Simulation summary

Crystal & Case & Method & Result \\
\hline
second intermediate in the aqueous cleavage of the Ge-Si bond of GeH(OH)2-SiH3 (a cluster model of SiGe) by F⁻ with NH4⁺ & 3 further explicit waters, etchant at 1 mol/L, its parts already together, associative path; at this point: with the bond broken and a new group on the center & B3LYP-D4/C-PCM & interatomic distance r(Ge-Si) for the bond to the departing group 4.250 Å; Ge–F bond distance (new bond) 1.797 Å; angle between the newly bound group and the leaving group at the reaction center 143 degrees \\
the second transition state in the aqueous cleavage of the Ge-Si bond of Ge(OH)F2-SiH3 (a cluster model of SiGe) by HF & 3 further explicit waters, etchant at 1 mol/L, associative path; at this point: Ge-Si breaks and H transfer & B3LYP-D4/C-PCM & interatomic distance r(Ge-Si) for the bond to the departing group 2.637 Å; imaginary frequency magnitude 1212 cm-1 \\
transition state in the aqueous oxidation of the Ge-Si bond of GeH(SiH3)(OH)-SiH3 (a cluster model of SiGe) by H2SO5 & 3 further explicit waters, etchant at 1 mol/L, its parts already together, one-step oxidation; at this point: Ge-O forms, Si-O forms, Ge-Si breaks, O-O breaks and 3 H transfers & B3LYP-D4/C-PCM & interatomic distance r(Ge-Si) for the bond to the departing group 2.497 Å; imaginary frequency magnitude 287 cm-1; Ge-O distance (forming bond) 2.580 Å; entering group–reaction centre–leaving group angle 43 degrees \\
Int2 of Ge-Si bond oxidation by H$_2$O$_2$(aq) in Ge(SiH$_3$)(OH)F-SiH$_3$, a cluster model of SiGe & 3 further explicit waters, etchant at 1 mol/L, multistep oxidation; at this point: with the bond broken and nothing in its place & B3LYP-D4/C-PCM & interatomic distance r(Ge-Si) for the bond to the departing group 5.368 Å \\